Q: What does DFT (LDA) give for a silicon dopant on a gallium site in Ga1 Ti3 Zn2 in C2/m, no. 12 (1 in 6)?
A: The N(E) within ~0.4 eV of EF is 0.895 states/eV per atom.

Task: estimate the r²SCAN+rVV10 result for O2 Pd1 Ra1 in Cmcm, no. 63.
Answer: formation energy from the elements -1.8 eV atom⁻¹